Calculated properties

Compound; System; Theory; Remark; Result
amorphous In-Zn oxide (In:Zn = 1:1); "O atom (bonded to 3 In and 1 Zn; 3.04 Å from the defect) at an O vacancy holding two H (charge 0; as two H on metals; the missing O was bonded to 2 In and 2 Zn; nearest metals Zn at 2.0 Å, In at 2.1 Å, Zn at 2.5 Å, In at 2.7 Å and In at 3.4 Å)"; LAK on r²SCAN geometries; "such values missed their lab check; a learned potential made the glass; the structure isn't a minimum in HSE06"; ¹⁷O quadrupole coupling constant (C_Q) -1.90 MHz
amorphous In-Ga-Zn oxide (In:Ga:Zn = 1:4:1); "O atom (bonded to 1 In and 2 Ga; 3.03 Å from the defect) at interstitial H (charge +1; as a hydroxyl; nearest metals Ga at 2.4 Å, Ga at 2.4 Å, Ga at 2.8 Å, Zn at 3.0 Å and Ga at 3.1 Å)"; r2SCAN; "such values missed their lab check; a learned potential made the glass"; "¹⁷O quadrupole coupling constant (C_Q) 5.33 MHz; EFG asymmetry parameter η 0.60"
amorphous indium gallium zinc oxide with an atomic ratio of In:Ga:Zn = 2:1:3; "O atom (bonded to 1 Ga and 3 Zn; 2.85 Å from the defect) at interstitial H (charge +1; as a hydroxyl; nearest metals Zn at 2.3 Å, Ga at 2.5 Å, Ga at 2.6 Å, In at 2.6 Å and In at 2.9 Å)"; HSE06 on r²SCAN geometries; "such values missed their lab check; a learned potential made the glass"; ¹⁷O quadrupole coupling constant (C_Q) -2.94 MHz
amorphous Ga-Zn oxide (Ga:Zn = 5:1); "O atom (bonded to 2 Ga and 1 Zn; 2.88 Å from the defect) at an O vacancy with two H 2.7 and 4.2 Å away (charge +2; as one H on metal and a hydroxyl; the missing O was bonded to 3 Ga; the metals nearest to the vacant site are Ga at 2.0 Å, Ga at 2.1 Å, Ga at 2.4 Å, Ga at 2.8 Å and Ga at 3.4 Å)"; LAK on r²SCAN geometries; "such values missed their lab check; a learned potential made the glass; the sign means little, as η is near 1"; ¹⁷O quadrupole coupling constant (C_Q) -4.27 MHz
amorphous ternary oxide containing gallium and zinc in a mole ratio of 1 to 1; "O atom (bonded to 1 Ga and 2 Zn; 3.50 Å from the defect) at an O vacancy (charge +2; the missing O was bonded to 1 Ga and 3 Zn; nearest metals Ga at 2.1 Å, Zn at 2.2 Å, Zn at 2.3 Å, Zn at 2.4 Å and Zn at 3.7 Å)"; HSE06 on r²SCAN geometries; "such values missed their lab check; a learned potential made the glass"; ¹⁷O quadrupole coupling constant (C_Q) 5.62 MHz
amorphous ternary oxide containing indium and gallium in a mole ratio of 1 to 2; "O atom (bonded to 3 Ga; to 1 In and 2 Ga without the defect; 2.36 Å from the defect) at an O vacancy (charge +2; the missing O was bonded to 1 In and 2 Ga; nearest metals Ga at 2.1 Å, Ga at 2.4 Å, Ga at 2.8 Å, In at 3.2 Å and Ga at 3.4 Å)"; HSE06 on r²SCAN geometries; "such values missed their lab check; a learned potential made the glass; includes a lasting rearrangement of the glass"; ¹⁷O quadrupole coupling constant (C_Q) 6.68 MHz
amorphous In-Zn oxide (In:Zn = 2:1); "O atom (neighbours In at 2.04 Å (which has 5 O), In at 2.15 Å (4 O), In at 2.18 Å (5 O); 3.32 Å from the defect) at an O vacancy holding one H (charge -1; as H on metal; the missing O was bonded to 3 In and 1 Zn; nearest metals In at 1.9 Å, In at 2.1 Å, In at 2.6 Å, Zn at 2.7 Å and In at 2.9 Å)"; LAK on r²SCAN geometries; "such values missed their lab check; a learned potential made the glass; it may ionize in a larger cell; metals trap two of the electrons, and in HSE06 such forms are almost never as stable as charge +1"; "¹⁷O quadrupole coupling constant (C_Q) 4.45 MHz; EFG asymmetry parameter η 0.49"
amorphous ternary oxide containing indium and zinc in a mole ratio of 1 to 3; "O atom (bonded to 1 In and 2 Zn; 2.71 Å from the defect) at an O vacancy (charge +2; the missing O was bonded to 2 In and 2 Zn; nearest metals In at 2.4 Å, In at 2.5 Å, Zn at 2.5 Å, Zn at 2.9 Å and Zn at 2.9 Å)"; HSE06 on r²SCAN geometries; "such values missed their lab check; a learned potential made the glass"; ¹⁷O quadrupole coupling constant (C_Q) 5.29 MHz
amorphous Ga-Zn oxide (Ga:Zn = 2:1); "O atom (bonded to 1 Ga and 2 Zn; 3.18 Å from the defect) at an O vacancy holding one H (charge +1; as H on metal; the missing O was bonded to 2 Ga and 1 Zn; nearest metals Ga at 1.8 Å, Zn at 2.1 Å, Ga at 2.7 Å, Ga at 3.6 Å and Ga at 3.6 Å)"; LAK on r²SCAN geometries; "such values missed their lab check; a learned potential made the glass"; ¹⁷O quadrupole coupling constant (C_Q) 5.56 MHz
amorphous Ga2O3; O atom (bonded to 3 Ga at 1.84 to 2.02 Å), defect-free, quenched sample 5; r2SCAN; "such values missed their lab check; a learned potential made the glass"; "¹⁷O quadrupole coupling constant (C_Q) 5.84 MHz; EFG asymmetry parameter η 0.70"
amorphous In-Ga-Zn oxide (In:Ga:Zn = 4:1:1); O atom (bonded to 2 In, 1 Ga and 1 Zn at 1.84 to 2.19 Å), defect-free, quenched sample 5; HSE06 on r²SCAN geometries; "such values missed their lab check; a learned potential made the glass; the sign means little, as η is near 1"; ¹⁷O quadrupole coupling constant (C_Q) -2.57 MHz
amorphous In-Ga-Zn oxide (In:Ga:Zn = 3:1:1); "O atom (bonded to 3 In and 2 Zn; to 3 In and 1 Zn without the defect; 3.70 Å from the defect) at an O vacancy holding one H (charge -1; as H on metal; the missing O was bonded to 2 In and 1 Ga; nearest metals In at 2.0 Å, Ga at 2.2 Å, In at 2.3 Å, In at 3.4 Å and Ga at 3.6 Å)"; r2SCAN; "such values missed their lab check; a learned potential made the glass; metals trap two of the electrons, and in HSE06 such forms are almost never as stable as charge +1"; "¹⁷O quadrupole coupling constant (C_Q) -2.35 MHz; EFG asymmetry parameter η 0.77"
amorphous InGaZnO4 generated with a cooling rate of 3 K/ps; "O atom (bonded to 2 In and 1 Ga; 3.21 Å from the defect) at an O vacancy holding two H (charge +2; as one H on metal and a hydroxyl; the missing O was bonded to 2 In and 2 Zn; nearest metals In at 2.1 Å, In at 2.1 Å, Zn at 2.2 Å, Zn at 2.5 Å and Ga at 3.4 Å)"; LAK on r²SCAN geometries; "such values missed their lab check; a learned potential made the glass"; ¹⁷O quadrupole coupling constant (C_Q) 3.55 MHz
amorphous indium gallium zinc oxide with an atomic ratio of In:Ga:Zn = 3:2:1; O atom (bonded to 2 In, 1 Ga and 1 Zn at 1.87 to 2.20 Å), quenched, defect-free, sample ID 8; HSE06 on r²SCAN geometries; "such values missed their lab check; a learned potential made the glass"; ¹⁷O quadrupole coupling constant (C_Q) -2.94 MHz
amorphous ternary oxide containing indium and gallium in a mole ratio of 1 to 5; O atom (bonded to 1 In and 2 Ga at 1.87 to 2.08 Å), quenched, defect-free, sample ID 6; r2SCAN; "such values missed their lab check; a learned potential made the glass"; "¹⁷O quadrupole coupling constant (C_Q) 4.73 MHz; EFG asymmetry parameter η 0.54"
amorphous indium gallium zinc oxide with an atomic ratio of In:Ga:Zn = 5:1:6; "O atom (bonded to 2 In and 1 Zn; 2.66 Å from the defect) at an O vacancy (charge +2; the missing O was bonded to 2 In and 2 Zn; nearest metals Zn at 2.1 Å, In at 2.2 Å, In at 2.6 Å, Zn at 2.8 Å and Zn at 3.1 Å)"; HSE06 on r²SCAN geometries; "such values missed their lab check; a learned potential made the glass"; ¹⁷O quadrupole coupling constant (C_Q) 4.98 MHz